Calculated properties

We ran DFT-PBEsol on Se_S in wurtzite CdS (1 in every 18 substituted) and found that its a-axis lattice constant is 4.140 angstrom, its length of lattice vector c is 6.737 angstrom, its mean dopant-site bond length (CN = 4) is 2.617 angstrom and its relative change in volume per atom is 0.744 %.

When Pt substituting for Ru in RuNiSi4 (P4/mmm) (1 in 4) is calculated with DFT-PBE, the electronic DOS in a window of about ±0.4 eV centered on the Fermi energy is 0.283 states/eV per atom.

We ran MS2 on a 2D sheet of HgMgI4 (P2_1/m, #11) (2-layer) and found that its ionization energy is 6.4 eV.

We ran BLYP+D3(BJ) on a (100)-oriented surface of CdZn2O3 (Cmc2_1, #36) (15.4 Å thick) and found that its EA is 5.0 eV.

When SnGeO4 (I4_1/a, #88) is calculated with PBE+D3 (remark: doubtful: it includes the strain energy of another functional's geometry), the E_form is -1.5 eV per atom.

We ran PET-OMAD-S (machine-learned potential) on Ta3ZrHf2N6 (P-62m, #189) and found that its Voigt–Reuss–Hill shear modulus is 150.6 GPa, its E_VRH is 381.7 GPa, its ω_max(Γ) of the simulation cell is 654.8 cm⁻¹ and its alloy formation enthalpy from the P-6m2 parent compounds ZrTaN2 and HfTaN2 is -0.929 meV atom⁻¹.

We ran rev-vdW-DF2 on a sheet of H2FeO2 (P-3m1) (1 layer) and found that its highest spin magnetic moment among all atomic sites is 3.614 μB.

We ran HSEsol on a (010)-oriented surface of AlScIn2N4 (Cm, #8) (5.2 Å thick) and found that its calculated minimum direct band gap is 1.701 eV.

When a (100)-oriented surface of Bi2Se3 (Pnma, #62) (5.8 Å thick) is calculated with DFT (LDA), the ionization energy is 5.6 eV.

In the lab, ZrO2 (phase not stated) shows an electron affinity of 2.4 eV. We ran DFT-PBEsol on a (100)-oriented surface of ZrO2 (P4_2/nmc, #137) (10.8 Å thick) and found that its EA is 2.4 eV.

We ran DFT (LDA) on P_N (site 2 of 2) in WHfN (P31m, #157) (1 in every 9 substituted) and found that its electronic DOS in a window of about ±0.4 eV centered on the Fermi energy is 0.360 states/eV per atom.

When MnBiSe2I (C2/m) is calculated with DFT (LDA), the magnetic moment is 1.0 μ_B/atom.

When P_S in PtTiS2Se2 (P-3m1, #164) (1 in every 8 substituted) is calculated with MS2, the electronic DOS in a window of about ±0.4 eV centered on the Fermi energy is 0.229 states/eV per atom.

When the (001) surface of TaP4 (C2/c) (11.1 Å film) is calculated with DFT-PBEsol, the vacuum work function is 4.9 eV.

When V_Co⁰ in Co2Ir (Immm, #71) (24-atom supercell at +4.5% (010) epitaxial strain) is calculated with DFT (r2SCAN), the electronic DOS in a window of about ±0.4 eV centered on the Fermi energy is 1.123 states/eV per atom, the spin polarisation of the electronic states near the Fermi level is -4.97 %, the net spin magnetisation per cell is 2.849 μB and the highest spin magnetic moment among all atomic sites is 2.061 μB.

We ran SevenNet-0+D3(BJ) (machine-learned potential) on V_As⁰ (site 5 of 5) in Al3In3PAs5 (Pmm2, #25) (pure-element reservoirs, 24-atom supercell) and found that its defect formation enthalpy ΔHf is 3.4 eV.

We ran DFT-PBEsol on Al_Pt⁰ in B20 PtAl (P2_13, #198) (32-atom cell, Pt-rich growth conditions) and found that its defect formation enthalpy ΔHf is 4.1 eV.

When Ga2Al2PAs3 (Amm2, #38) is calculated with GFN1-xTB (tight binding), the alloy formation enthalpy from the Amm2 parent compounds Ga4PAs3 and Al4PAs3 is -34.82 meV atom⁻¹.

When a (010)-oriented surface of VWO4 (Cmmm, #65) (10.3 Å thick) is calculated with DFT-PBE, the magnetic moment is 0.4 μ_B/atom.

We ran DFT (LDA) on a 2D sheet of W2S3Se (Pmn2_1, #31) (number of layers: 1) and found that its directional harmonic mean hole mass ⟨1/mh*⟩⁻¹ is 0.449 m_e.

We ran DFT (LDA) on W_Na in Sn5Na (P-42_1m, #113) (1 in every 4 substituted) and found that its electronic DOS in a window of about ±0.4 eV centered on the Fermi energy is 0.400 states/eV per atom.

Measurements on K3B2Ta3O12 (P-62m) find a band gap of 4.0 eV (tungsten bronze). We ran HSEsol on K3B2Ta3O12 (P-62m) and found that its calculated energy band gap is 4.1 eV.

We ran DFT-PBE on a (001) film of MnP (about 9 Å thick) and found that its a-axis lattice constant is 3.171 angstrom, its length of lattice vector b is 5.199 angstrom, its average nearest-neighbour interatomic distance is 2.275 angstrom and its height difference Δz between the highest and lowest atoms is 7.982 angstrom.

When a 2D sheet of Sn2SSe (Pmc2_1, #26) (2-layer) is calculated with rev-vdW-DF2 (remark: doubtful), the ionization energy is 4.6 eV.

Experiment gives NbLiO3 (R3c) an electron affinity of 1.5 eV. When a (0001)-oriented surface of ilmenite-type NbLiO3 (18.9 Å thick) is calculated with B3LYP+D3(BJ)-ATM, the EA is 2.2 eV.

We ran rev-vdW-DF2 on V_Se⁰ (site 2 of 3) in MoTaSSe3 (P3m1, #156) (24 atoms/cell) (remark: doubtful) and found that its electronic DOS in a window of about ±0.4 eV centered on the Fermi energy is 0.227 states/eV per atom.

Experimentally, In (I4/mmm) has a mean surface energy of 0.63 J/m² (generally measured just below the melting point). When a (001)-oriented surface of In (Fm-3m, #225) (7.2 Å thick) is calculated with PW91 (remark: doubtful: it includes the strain energy of another functional's geometry), the surface energy σ is 0.3 J m⁻².

When P substituting for C in HfC (I4/mmm) (under +1% of biaxial strain in the (001) plane, 12.5% P) is calculated with DFT-PBEsol, the electronic DOS in a window of about ±0.4 eV centered on the Fermi energy is 0.168 states/eV per atom.

When a (010)-oriented surface of orthorhombic PtSi (Pnma, #62) (3.6 Å thick) is calculated with DFT-PBEsol, the average nearest-neighbour interatomic distance is 2.418 angstrom, the slab thickness between the outermost nuclei is 2.624 angstrom and the minimum interatomic distance is 2.418 angstrom.

When Al4ZnMgO8 (F-43m, #216) is calculated with DFT (LDA), the atomic volume is 9 Å3/atom.

When PdZn2Cu3 (P-3m1, #164) is calculated with PET-MAD-S 1.6 (machine-learned potential), the E_form is -0.2 eV per atom.

In the lab, FeMnAs (P4/nmm) shows an ordered moment of 3.6 μB (for Mn, neutron diffraction). When FeMnAs (P-62m, #189) is calculated with DFT (r2SCAN), the electronic DOS in a window of about ±0.4 eV centered on the Fermi energy is 0.420 states/eV per atom, the spin polarisation of the electronic states near the Fermi level is 12.76 % and the highest spin magnetic moment among all atomic sites is 3.486 μB.